Computed values

compound & space group & case & method & remark & result \\
\hline
K4CdP2 & R-3m & +1.6% uniaxial strain along [11-20] & DFT-r2SCAN & - & lowest ω_opt(Γ) (< 0 if imaginary) 51.19 cm⁻¹ \\
ordered AlSe0.5S0.5 & - & 2D sheet & PET-OMAD-S (machine-learned potential) & - & lowest ω_opt(Γ) (< 0 if imaginary) 62.60 cm⁻¹ \\
Ba10InAl10Pb & Pmm2 & - & MACE-MPA-0 (machine-learned potential) & - & lowest ω_opt(Γ) (< 0 if imaginary) 26.63 cm⁻¹ \\
LiInO2 & P4_12_12 & - & DFT-PBEsol & - & lowest ω_opt(Γ) (< 0 if imaginary) 44.66 cm⁻¹; orientationally averaged electronic relative permittivity εr,∞ 3.901; long-wavelength index of refraction (isotropic average) 1.975 \\
V2WTa & Fm-3m & - & DFT-PBEsol & - & lowest ω_opt(Γ) (< 0 if imaginary) 153.9 cm⁻¹ \\
TaAs2 & C2/m & (010) in-plane biaxial strain of +1.6% & PET-OMAD-S+D3(BJ) (machine-learned potential) & - & lowest ω_opt(Γ) (< 0 if imaginary) 118.9 cm⁻¹ \\
ordered CaZr0.5Hf0.5O3 & P4mm & - & MACE-MPA-0 (machine-learned potential) & - & lowest ω_opt(Γ) (< 0 if imaginary) 53.12 cm⁻¹ \\
GeSi2 & P3m1 & ε_[0001] = -3%, uniaxial & PET-OMat-S (machine-learned potential) & - & lowest ω_opt(Γ) (< 0 if imaginary) 69.77 cm⁻¹ \\
Al2MoO6 & P42/mnm & - & CHGNet 0.3.0 (machine-learned potential) & - & lowest ω_opt(Γ) (< 0 if imaginary) 94.37 cm⁻¹ \\
MgLu2O4 & I4/mmm & - & DFT (LDA) & - & lowest ω_opt(Γ) (< 0 if imaginary) -149.4 cm⁻¹; orientationally averaged electronic relative permittivity εr,∞ 4.479 \\
Li3Pb & Fm-3m & keeping the Li3Ge lattice & MACE-MPA-0 (machine-learned potential) & - & lowest ω_opt(Γ) (< 0 if imaginary) 263.6 cm⁻¹ \\
B2NP & P3m1 & - & RPBE & - & lowest ω_opt(Γ) (< 0 if imaginary) 277.2 cm⁻¹ \\
hcp Al & P6_3/mmc & (0001) in-plane biaxial strain of -0.5% & DFT-PBE & - & lowest ω_opt(Γ) (< 0 if imaginary) 132.6 cm⁻¹ \\
wurtzite BP & - & (0001) in-plane biaxial strain of +1% & DFT (LDA) & - & lowest ω_opt(Γ) (< 0 if imaginary) 216.7 cm⁻¹ \\
Mg2CdZn3O6 & Cm & - & DFT-PBEsol & - & lowest ω_opt(Γ) (< 0 if imaginary) 59.66 cm⁻¹ \\
WV2 & Fd-3m & - & DFT-PBE & - & lowest ω_opt(Γ) (< 0 if imaginary) 144.7 cm⁻¹ \\
Fe2Ir3PdNi2 & Pmm2 & - & PET-OMat-S (machine-learned potential) & not the ground state & lowest ω_opt(Γ) (< 0 if imaginary) 98.41 cm⁻¹ \\
Sr3SSe2 & P-6m2 & - & DFT-PBE & - & lowest ω_opt(Γ) (< 0 if imaginary) 34.62 cm⁻¹ \\
CuAu-ordered InGaSb2 & P-4m2 & +1% biaxial strain in the (001) plane & rSCAN & - & lowest ω_opt(Γ) (< 0 if imaginary) 50.96 cm⁻¹ \\
L12 Pt3Pb & Pm-3m & - & EAM (force field) & - & lowest ω_opt(Γ) (< 0 if imaginary) 32.73 cm⁻¹ \\
AlZrCN & P4/mmm & (001) in-plane biaxial strain of +0.75% & DFT-PBEsol & - & lowest ω_opt(Γ) (< 0 if imaginary) 124.3 cm⁻¹ \\
ordered Ta0.75Nb0.25C & Pm-3m & - & PET-OMat-S (machine-learned potential) & - & lowest ω_opt(Γ) (< 0 if imaginary) 139.5 cm⁻¹ \\
Heusler ZrCu2Al & Fm-3m & - & EAM (force field) & - & lowest ω_opt(Γ) (< 0 if imaginary) 156.6 cm⁻¹ \\
PtS & P42/mmc & +0.5% biaxial strain in the (100) plane & GFN1-xTB (tight binding) & - & lowest ω_opt(Γ) (< 0 if imaginary) 75.66 cm⁻¹ \\